DFT results

| crystal | case | functional | remark | surface-normal component of the infrared intensity per cell [km/mol] |
|---|---|---|---|---|
| α-cristobalite SiO2(101) with 4.9 single silanols per nm² | band of the Hf-C stretch of CH3 bonded to Hf (mixed with the Hf-O stretch of O bonded to C and Hf; one mode per cell) at the reacting site after the step O-H* + Hf(MeCp)2Me(OMe) → O-Hf(MeCp)Me(OMe)* + MeCpH, 1.6 nm² cell | PBEsol | not checked against measurements; the product may have lower forms | 0.1 |